DFT results

| Formula | Space group | System | Theory | Remark | Result |
|---|---|---|---|---|---|
| MgCd2Se3 | Cmc21 | - | LDA | doubtful: it includes the strain energy of another functional's geometry | enthalpy of formation -0.8 eV/atom |
| W4MoC5 | P-6m2 | - | PET-OMat-S (machine-learned potential) | - | lowest ω<sub>opt</sub>(Γ) (< 0 if imaginary) 89.48 cm-1 |
| CsRb2NbSe3Te | Cm | +2% uniaxial strain along [010] | PET-OMat-S (machine-learned potential) | - | lowest ω<sub>opt</sub>(Γ) (< 0 if imaginary) 28.68 cm-1 |
| MgAg<sub>2</sub>GeS<sub>2</sub>Se<sub>2</sub> | Fmm2 | - | r²SCAN | - | theoretical density 4.612 g/cc; average nearest-neighbour interatomic distance 2.379 angstrom; unit-cell edge length a 7.923 angstrom; b lattice parameter 8.135 angstrom; lattice parameter c 11.95 angstrom; average distance from the Mg site to its 4 nearest neighbors 2.547 angstrom |
| Mo3As | Pm-3n | - | HSE06 | without LO-TO splitting | highest Γ-point phonon frequency 281 cm-1 |
| Nb<sub>2</sub>W<sub>2</sub>S<sub>4</sub>TeSe<sub>3</sub> | Pm | - | OFR2 | doubtful: it includes the strain energy of another functional's geometry | alloy formation enthalpy from the R3m parent compounds WNbS<sub>2</sub>Se<sub>2</sub> and WNbS<sub>2</sub>Te<sub>2</sub> 0.487 meV atom⁻¹ |
| In<sub>2</sub>MoZr<sub>3</sub>C<sub>2</sub> | P3m1 | - | HSE06 | - | enthalpy of formation -0.7 eV/atom |
| Cu<sub>3</sub>PdLa<sub>2</sub> | Pmm2 | - | HSE03 | - | computed band gap 0.0 eV |
| Zn4AsPN6 | Cm | - | LDA | - | computed band gap 2.3 eV |
| W<sub>2</sub>TiTa | Fm-3m | - | PET-OMAD-S (machine-learned potential) | - | polycrystalline longitudinal sound velocity 4.120 km s⁻¹; S-wave velocity of the polycrystalline material 1.649 km s⁻¹; Θ<sub>D</sub> (elastic) 220.5 K |
| AlAgSiS<sub>4</sub> | I-4 | (001) plane strained biaxially by +1% | N12 | - | strain energy E<sub>s</sub> 0.348 meV atom⁻¹; mean biaxial stress (tension positive) 0.397 GPa |
| Ni<sub>4</sub>TiSc | F-43m | - | MS1 | - | computed band gap 0.0 eV |